Simulation summary

AlNi in Pm3̄m, vacancy-mediated migration of Zr, on Al's site, paired with a vacancy of Al | PBEsol on r2SCAN geometries (remark: the same calculation in r2SCAN missed its lab check; an upper bound) | diffusion activation energy at constant vacancy concentration 1.67 eV
sublimation 1/2 Cu2(C7H12N3)2(s) → CuC7H12N3(g) (C7H12N3 has SMILES C1CN=C2[N-]CCCN2C1), molecular crystal, space group P21/c, 2 formula units per primitive cell | r2SCAN-D4//rev-vdW-DF2 (remark: the same calculation in rev-vdW-DF2 missed its lab check on differences between like compounds) | electronic sublimation energy (no vibrational corrections) 324.9 kJ mol⁻¹ | ΔH_subl at T = 298 K 318.5 kJ mol⁻¹
dissociation of GeH₃(SH)⁻ into GeH₂(SH) and H⁻ in the gas phase | ωB97M-V//ωB97X-D3(BJ) (remark: not checked against measurements; the ion is at best metastable) | energy change on dissociation at 0 K 2.51 eV
wurtzite AlN, v_Al, charge -2, spin 1/2, about Cs symmetry, nucleus: Al with 4 N at 1.86 to 1.90 Å, 1.88 Å from the atom with the most spin | r2SCAN on HSE06 geometries (remark: the isotropic part lacks core polarization) | isotropic component of the aluminum-27 hyperfine interaction -25.4 MHz | ²⁷Al dipolar hyperfine coupling b (A_∥ = a_iso + 2b) 0.97 MHz
TiO₂(110) (rutile, initially clean) + 3.5 HBr(ads) per nm², 1.15 nm² cell | r2SCAN+rVV10 (remark: sensitive to the slab's thickness) | mean Bader charge before modification of surface Ti bonded to 1 Br of the added atoms 2.33 e | post-modification mean Bader charge of surface Ti bound to 1 added Br 2.29 e | ⟨d(Ti–O)⟩ of the intact back bonds before modification for surface Ti bonded to 1 of the added Br atoms 1.911 Å | average backbond length to O after the modification for surface Ti bound to 1 of the added Br (intact backbonds only) 1.981 Å
neutral Na atom interacting with a neutral Mn atom in vacuum, lowest electronic state found, relative to the separate atoms | scalar-relativistic PBE0 (remark: not checked against measurements) | pair potential V(r) at r = 0.15 Å 9537.3 eV | pair potential V(r) at r = 0.2 Å 5428.4 eV | pair potential V(r) at r = 0.25 Å 3404.1 eV | pair potential V(r) at r = 0.3 Å 2304.6 eV | pair potential V(r) at r = 0.35 Å 1596.0 eV | pair potential V(r) at r = 0.4 Å 1100.7 eV
CH₂C(O)CHC(C)O/Mo(321) | rev-vdW-DF2 | q_Bader(ads) -2.49 e | ΔΦ_ads at an area of 1.11 nm² per adsorbate -0.09 eV | highest harmonic wavenumber of the adsorbate 3062 cm⁻¹
amorphous SiO₂ surface with an OH density of 4.1 nm⁻², MoO2Cl2 adsorbed on a full inhibitor layer of 2,2,6,6-tetramethyl-3,5-heptanedione (enol) (bound by Hthd + OH* → C11H19O2* + H2O; 1.4 per nm²), less one molecule per cell,, 1.45 nm² cell | transition-state theory on rev-vdW-DF2//r2SCAN+rVV10 (remark: not checked against measurements; one patch of a glass that a learned potential made; the slab has a lower form; with estimated vibrations) | molecular desorption activation energy from the local Arrhenius slope at 400 °C 0.78 eV | log10 of the molecular desorption rate constant in s⁻¹ at 250 °C 10.3 | log10 of the molecular desorption rate constant in s⁻¹ at 400 °C 12.0 | log10 of the molecular desorption rate constant in s⁻¹ at 550 °C 13.1
the reaction BHCl* → BCl* + H* on Ru(0001) | RPBE//rev-vdW-DF2 (remark: not checked against measurements) | surface reaction energy ΔE, each adsorbate in its own cell -0.36 eV
amorphous InGaZnO4 (cooled at 270 K/ps), O atom (of a hydroxyl; neighbours Ga at 1.89 Å (which has 4 O), Zn at 2.00 Å (4 O), In at 2.48 Å (6 O); H at 1.017 Å; 1.02 Å from the defect) at interstitial H (charge +1; as a hydroxyl; nearest metals Zn at 2.4 Å, In at 2.6 Å, Ga at 2.6 Å, In at 2.8 Å and In at 2.9 Å), 1 eV broadening, energy scale calibrated to ZnO's measured peak | r2SCAN with a full core hole (remark: not checked against measurements; a learned potential made the glass) | O K-edge σ_abs at peak 1 of 2 1.12 Mb | O K-edge absorption cross section at the 2nd of 2 peaks 1.38 Mb
the second transition state in the aqueous cleavage of the Si-N bond of Si(NHSiH3)3-NH2 (a cluster model of silicon nitride) by H2O2 (keeping its O-O bond), 3 further explicit waters, etchant at 1 mol/L, associative path; at this point: Si-N breaks | B3LYP-D4/C-PCM | distance between the central Si and the leaving N 2.592 Å | abs(ν_imag) 116 cm⁻¹
the reaction Ir(cyclo[CCH2CH2CHCHCH2CH2CH])(MeCp)* → Ir(MeCp)* + cyclo[CCH2CH2CHCHCH2CH2CH]* on Ir(111) | r2SCAN+rVV10//rev-vdW-DF2 (remark: this method puts whole depositions too far uphill) | surface reaction energy ΔE, each adsorbate in its own cell 0.06 eV